DFT results

| Formula | Symmetry | Case | Method | Remark | Result |
|---|---|---|---|---|---|
| amorphous InGaZnO4 (cooled at 3 K/ps) | - | O atom (of a hydroxyl; neighbours Zn at 1.99 Å (which has 5 O), Zn at 2.00 Å (4 O), In at 2.24 Å (7 O); H at 0.984 Å; 0.98 Å from the defect) at interstitial H (charge -1; as a hydroxyl; nearest metals Ga at 2.4 Å, Zn at 2.5 Å, Zn at 2.6 Å, In at 2.7 Å and In at 2.8 Å) | HSE06 on r2SCAN geometries | such values missed their lab check; a learned potential made the glass; metals trap two of the electrons, and in HSE06 such forms are almost never as stable as charge +1; includes a lasting rearrangement of the glass | ¹⁷O quadrupolar coupling constant C_Q -5.14 MHz; quadrupolar asymmetry parameter ηQ 0.43 |
| Li8Pb3 | R-3m | r2SCAN structure | r2SCAN with spin–orbit coupling + Boltzmann transport with a constant mean free path | the same calculation in r2SCAN missed its lab check; so anisotropic that a polycrystal's value can lie far from the mean | ordinary Hall effect (OHE) coefficient in a weak a-axis magnetic field at 295 K (negative for electrons) -0.965 ×10⁻¹⁰ m³/C; weak-field ordinary Hall constant at 295 K for a c-axis field (positive if hole-like) 5.11 ×10⁻¹⁰ m³/C; direction-averaged ordinary low-field Hall coefficient RH at 295 K (negative for electrons) 1.06 ×10⁻¹⁰ m³/C |
| corundum (Al2O3) | - | complex of a missing aluminum atom and carbon at the aluminum position, charge +1, spin 3/2, about C1 symmetry, nucleus: O with 3 Al at 1.87 to 1.94 Å, 5.13 Å from the atom with the most spin, mean of 2 alike | DFT-HSE06 | a state with opposed spins is lower; the ground state is unsure | isotropic ¹⁷O HFCC -16.3 MHz; ¹⁷O dipolar hyperfine coupling T (A∥ = a_iso + 2T) -40.3 MHz; nuclear quadrupole coupling constant of ¹⁷O -13.1 MHz; electric field gradient asymmetry parameter 0.20; N↑ − N↓ in the atom's Voronoi cell 0.779 electrons; local s-channel spin population (PAW-sphere projection) 0.012 electrons |
| α-quartz SiO2 | P3221 | interstitial Fe, charge +2, spin 2, about C1 symmetry, nucleus: O with 2 Si at 1.64 to 1.68 Å and 1 Fe at 2.31 Å, 2.31 Å from the atom with the most spin | PBEsol on HSE06 geometries | the sign means little, as η is near 1 | nuclear quadrupole coupling constant of ¹⁷O 4.70 MHz |
| Ga2O3 (amorphous) | - | O atom (bonded to 3 Ga; 3.89 Å from the defect) at an O vacancy holding two H (charge +2; as one H on metal and a hydroxyl; the missing O was bonded to 3 Ga; nearest metals Ga at 1.8 Å, Ga at 1.8 Å, Ga at 2.6 Å, Ga at 3.1 Å and Ga at 3.5 Å) | DFT-r2SCAN | not checked against measurements; a learned potential made the glass; without the cell's charged background, about 0.2 eV higher per unit of positive charge; with the core hole its sign may differ | ΔEB(O 1s, initial state) with respect to the pristine-film O average -0.51 eV; O 1s binding energy shift in the initial-state approximation, relative to the same atom without the defect 0.12 eV |
| ZrO2 in the antipolar Pbca structure, dual-substituted on the cation sublattice with 6.25% Sc and 6.25% Nb | - | zero pressure, one Zr28Sc2Nb2O64 SQS | DFT-PBEsol | not checked against measurements | relative energy (polar Pca2_1 phase = 0) -9.2 meV per formula unit |
| the gas-phase dissociation MnF4 → MnF3 + F | - | - | B2GP-PLYP-D3(BJ)//ωB97X-D3(BJ) | not checked against measurements | bond cleavage energy at 0 K 2.29 eV |
| p(2×2) asymmetric-dimer reconstruction of clean Si(100) | - | Cl atom (bonded to Si of the surface; one of 2 alike) of reacted WOCl4 (split into Cl2OW (on Si) and 2 × Cl (on Si)), adsorbed at a surface density of 0.85 × 10¹⁴ per cm² | r2SCAN ΔSCF on r2SCAN+rVV10 geometries | not checked against measurements; other products may be lower | ΔEB(Cl 2p3/2) relative to W-bonded Cl in WOCl4 gas -1.96 eV; initial-state Cl 2p3/2 chemical shift referenced to W-bonded Cl in the free WOCl4 molecule -0.50 eV; final-state contribution to the Cl 2p3/2 core-level shift relative to Cl bonded to W in gas-phase WOCl4 -1.46 eV |
| La,Al-codoped polar orthorhombic (Pca2_1) Hf0.5Zr0.5O2 with La on 6.25% and Al on 6.25% of the cation sites and compensating vacancies on 3.12% of the O sites | - | unstressed, one Hf14Zr14La2Al2O62 SQS, +P to −P along the lowest unconstrained path located, 32 f.u. switched | DFT-r2SCAN | not checked against measurements; the polar phase is strongly distorted; the path passes a structure below both polar states | switching barrier Eb 5.0 meV per formula unit |
| gaseous Sn(O)H⁻ | - | singlet, anion of: hydridooxotin | ωB97X-D3(BJ) | - | harmonic frequency 1 of 3 (lowest to highest) 614 cm⁻¹; harmonic frequency 2 of 3 (lowest to highest) 764 cm⁻¹; harmonic frequency 3 of 3 (lowest to highest) 1372 cm⁻¹ |
| bare Ru(0001) versus hydroxylated monoclinic ZrO2(-111), with 4.5 bridging OH per nm² | - | initial uptake of bis(ethylcyclopentadienyl)ruthenium after the inhibitor trimethoxy(propyl)silane (100 Pa; a layer with a one-molecule gap in each cell wherever it stays), under 10 Pa of precursor | transition-state theory on optB88-vdW//r2SCAN+rVV10 (no better than guessing on published processes) | r2SCAN+rVV10 missed its lab check on sticking probabilities; first steps on ideal surfaces, not a film's selectivity; the limits are for a further step that takes 1 s or no time; this approach missed its lab check on selectivity; uptake on ZrO2 may be too low | lower estimate of log10 of the relative uptake rate, Ru(0001) vs. ZrO2, at T = 150 °C 0.0; upper bound for the uptake rate on Ru(0001) relative to that on ZrO2, as log10, at 150 °C 24.2 |
| a 3-atom Bi cluster on bare cubic TaN(100), distorted | - | lowest heaped or upright form | DFT-PBEsol | a soft, vacancy-free slab, unlike the real crystal | closest Bi···Bi contact within the cluster 2.91 angstrom; min. distance to a surface nitrogen atom 3.03 angstrom; cluster net charge from Bader analysis -0.46 e; sum of the Hirshfeld spin moments of the cluster atoms 0.3 μ_B; adhesion energy relative to the free cluster frozen in its supported geometry (positive = bound) 2.89 eV |
| gaseous C8H24O12Si8 (SMILES C[Si]12O[Si]3(C)O[Si]4(C)O[Si](C)(O1)O[Si]1(C)O[Si](C)(O2)O[Si](C)(O3)O[Si](C)(O4)O1) | - | from the crystal with space group R-3, 1 formula unit per primitive cell | rev-vdW-DF2 | - | permanent dipole moment 0.00 D; average Si–O bond length 1.639 angstrom; average Si–C bond length 1.846 angstrom |
| gas-phase reaction WF6 + H2 → WHF5 + HF | - | - | transition-state theory on CCSD(T)//PBE0-D3(BJ) | not checked against measurements | base-10 logarithm of the per-molecule reaction rate in s⁻¹ at 200 °C and p(co-reactant) = 100 Pa -17.0; base-10 logarithm of the per-molecule reaction rate in s⁻¹ at 300 °C and p(co-reactant) = 100 Pa -13.2; base-10 logarithm of the per-molecule reaction rate in s⁻¹ at 400 °C and p(co-reactant) = 100 Pa -10.6 |
| W(110) with 3.5 Cl per nm² on its terrace | - | etch step *WOCl2 + *Cl → WOCl3(g) (the W is an adatom, and takes Cl from the terrace), 1.13 nm² cell | r2SCAN+rVV10 | not checked against measurements; the product is barely a minimum | ΔE_rxn (to adsorbed products) 0.66 eV |
| dissociation step *SiClCH3 → *CH3 + *SiCl on the (111) facet of Cu | - | - | harmonic transition-state theory on rev-vdW-DF2 | this method missed its lab check on barriers | log10 k_fwd (s⁻¹) at 200 °C -0.6; log10 k_fwd (s⁻¹) at 300 °C 1.7; log10 k_fwd (s⁻¹) at 400 °C 3.3; log10 of the reverse rate coefficient in s⁻¹ per surface site at 300 °C, for unit coverages of the reacting species 9.0 |
| CH3CH2NHCH3 adsorbed on Ir(111) | - | - | detailed balance with unit sticking on r2SCAN+rVV10//rev-vdW-DF2 | the same calculation in rev-vdW-DF2 missed its lab check on binding energies | log10(k_des/s⁻¹) at 200 °C -0.9; log10(k_des/s⁻¹) at 300 °C 2.3; log10(k_des/s⁻¹) at 400 °C 4.5 |
| additional hafnium atom in the amorphous Ti42C17N41 matrix | - | largest-void insertion with ionic relaxation, mean of the per-site values | DFT-r2SCAN | a learned potential made the glass | Hf Bader charge in the transition state for the lowest-barrier migration hop 2.07 e; Hf Bader volume in the transition state for the lowest-barrier migration hop 13.2 Å³; on-site magnetic moment of hafnium at the saddle point of the lowest-activation-energy hop 0.0 μ_B; d_min(Hf–X), X = any atom, at the lowest-energy-barrier saddle point 2.05 angstrom |
| amorphous In-Ga-Zn oxide (In:Ga:Zn = 1:3:2) | - | O atom (bonded to 2 In and 1 Ga; 2.77 Å from the defect) at an O vacancy holding two H (charge +2; as one H on metal and a hydroxyl; the missing O was bonded to 2 In, 1 Ga and 1 Zn; nearest metals Ga at 1.7 Å, In at 2.2 Å, Zn at 2.6 Å, In at 2.7 Å and Ga at 3.7 Å) | HSE06 on r2SCAN geometries | such values missed their lab check; a learned potential made the glass | ¹⁷O quadrupolar coupling constant C_Q 3.53 MHz |
| HfRhGe (hafnium rhodium germanide) | Pnma | relaxed using the r2SCAN functional, b the shortest axis and c the longest | DFT-HSE06 | - | areal ballistic conductance for transport normal to the (111) plane 0.452 ×10¹⁵ S/m² |
| Ta3N5 | Cmcm | interstitial Mo | r2SCAN with HSE06 band edges | a lower state may be missing; such peaks were too low in GaN | luminescence band maximum for radiative capture of a hole by the defect with charge +2 1.05 eV |
| interstitial O2 molecule in In2O3 (amorphous) | - | site next to a void, relaxing at q = 0 to triplet O2 with one O–In bond of 2.62 Å and no metal bond on the other O | HSE06 (relaxed in HSE06) | a learned potential made the glass; not checked against measurements, and a related check on crystals missed; one site in one model | transition level (0/2−) below Ec 0.31 eV; acceptor level (0/1−) below Ec 0.08 eV; double acceptor level (1−/2−) below Ec 0.54 eV |
| neutral Ne atom interacting with a neutral Cr atom in vacuum | - | spin-polarized (unrestricted), lowest state found | scalar-relativistic r2SCAN | - | Nα − Nβ at R = 0.4 Å 0.00; Nα − Nβ at R = 0.45 Å 0.00; Nα − Nβ at R = 0.5 Å 0.00; Nα − Nβ at R = 0.6 Å 0.00; Nα − Nβ at R = 0.7 Å 0.00; Nα − Nβ at R = 0.8 Å 0.00 |
| surface reaction SiCl3N(C(CH3)(NCH3))(CH3)(ads) → Me-amd(ads) + SiCl3(ads) on IrSi(011) (Si termination, b < a < c) | - | Me-amd: N,N'-dimethylacetamidinate | RPBE//rev-vdW-DF2 | a lower, chelated state may have been missed; only an estimate, as no saddle converged; the reactant is unbound in this method, so this means little | reaction barrier measured from the adsorbed reactant 0.95 eV |
| bare CoSi2(111), ending in a Si-Co-Si trilayer | - | C atom (in CO; bonded to O, and to Co of the surface) of reacted Co(CO)3(NO) (split into C2CoNO3 (on Co and Si) and CO (on Co)), coverage 0.91 per nm² | r2SCAN ΔSCF on r2SCAN+rVV10 geometries | not checked against measurements; other products may be lower | carbon 1s binding energy plus the work function of the adsorbate-free surface, relative to the 1s binding energy of carbon bonded to oxygen and cobalt in Co(CO)3(NO) vapor -2.59 eV; initial-state part of the C 1s shift (relative to C bonded to O and Co in gaseous Co(CO)3(NO), after adding the adsorbate-free surface's work function) 0.46 eV; final-state (screening) part of the C 1s shift (relative to C bonded to O and Co in gaseous Co(CO)3(NO), after adding the adsorbate-free surface's work function) -3.05 eV |
| the gas-phase reaction GeF4(AsH3) → GeF4 + AsH3 | - | - | PBE0-D3(BJ) | a ligand is only loosely held | length of the Ge-As bond to the dissociating ligand before dissociation 3.521 angstrom; total Wiberg-Mayer bond order to the leaving ligand 0.07; net Bader charge on the leaving group in the reactant 0.05 e; De to unrelaxed fragments 15 kJ mol⁻¹ |
| bare Ru(0001) | - | reaction [C5H6O2]H* + Hf(NEtMe)4 → [C5H6O2]Hf(NEtMe)3* + HNEtMe (Hf(NEtMe)4 = tetrakis(ethylmethylamido)hafnium) at a full inhibitor layer of acetylacetone (enol) (bound by Hacac → C5H7O2* + ½ H2; 2.5 per nm²), 1.57 nm² cell, gas at 10 Pa | transition-state theory on optB88-vdW//r2SCAN+rVV10 | not checked against measurements; the top may be a constrained point on the way into the layer; with estimated vibrations | log10(r_net / s⁻¹) per site at 150 °C, competing reactions neglected 2.7; log10(r_net / s⁻¹) per site at 250 °C, competing reactions neglected 0.9; log10(r_net / s⁻¹) per site at 350 °C, competing reactions neglected -0.3 |
| gaseous NO | - | name: nitric oxide | ωB97M-V//ωB97X-D3(BJ) | not checked against measurements | first vertical ionization energy 9.86 eV; adiabatic ionization potential 9.35 eV; vertical electron detachment energy of the anion 0.63 eV |
| gas-phase dissociative ionization e⁻ + GeMeEt → GeEt⁺ + CH3 + 2 e⁻ | - | - | CCSD(T)//ωB97X-D3(BJ) | not checked against measurements | 0 K thermochemical limit for the reaction 9.62 eV |
| C-covered Co(0001) surface (atomic C adlayer) | - | in-plane cell area 0.85 nm² | RPBE//rev-vdW-DF2 | not checked against measurements; the surface itself rearranges; lies above a mixture of thinner and denser layers in rev-vdW-DF2 | average formation energy per adsorbate at a coverage of 7.1 nm⁻², relative to gas-phase CH4 and H2 2.25 eV; average formation energy per adsorbate at a coverage of 9.4 nm⁻², relative to gas-phase CH4 and H2 2.18 eV |
| gas-phase dissociation GaCl3(thf) → GaCl3 + THF | - | thf: tetrahydrofuran | ωB97M-V//ωB97X-D3(BJ) | not checked against measurements | bond cleavage energy at 0 K 1.23 eV |
| Ir_6 cluster on graphene | - | no reaction with the surface | r2SCAN+rVV10 | this method missed its lab check | energy of the heaped or upright form less the flat-lying form -1.04 eV |